Computed values

| crystal | space group | system | theory | remark | result |
|---|---|---|---|---|---|
| (31-41) twin boundary of hexagonal close-packed Os | - | - | DFT (PBEsol) | not checked against measurements | work of separation 6.06 J/m² |
| Pt2Ca | P63/mmc | cell and coordinates from the r²SCAN meta-GGA | LAK + Boltzmann transport with a constant relaxation time | the same calculation in r2SCAN missed its lab check on Hall coefficients for a constant mean free path; a component's sign depends on the scattering that is assumed | ordinary weak-field Hall coefficient at 295 K (negative if electron-like) (field along a) -8.24 ×10⁻¹⁰ m³/C; ordinary weak-field Hall coefficient at 295 K (negative if electron-like) (field along c) 4.18 ×10⁻¹⁰ m³/C; ordinary weak-field Hall coefficient at 295 K (negative if electron-like) (averaged over directions) -4.10 ×10⁻¹⁰ m³/C |
| non-crystalline SiO2 with 4.1 surface OH groups per square nanometer | - | reaction O-H* + MoO2Cl2 → O-MoO2Cl* + HCl at a full inhibitor layer of (3-aminopropyl)triethoxysilane (bound by APTES + H* → SiC7H18NO2* + C2H6O; 1.4 per nm²), less one molecule per cell,, surface cell area 1.45 nm² | r2SCAN+rVV10 | one patch of a glass that a learned potential made; the slab has a lower form | reacting H-Cl distance at the transition state 1.50 Å; reacting Mo-O distance at the transition state 2.07 Å; reacting O-H distance at the transition state 1.27 Å; reacting Mo-Cl distance at the transition state 2.76 Å |
| Si(100)-(2×1), with one NH2 and one H on each dimer, and every NH2 on the same side of the row | - | In atom (bonded to 3 C, and to N of the surface) of intact adsorbed InMe3, coverage 0.85 per nm² | r2SCAN ΔSCF on r2SCAN+rVV10 geometries | its lab check passed, but had no case like this; its calibration, in a metal, may not carry over | core-level In 3d5/2 binding energy (from the vacuum level of the adsorbate-free surface, calibrated to one measured line) 447.82 eV |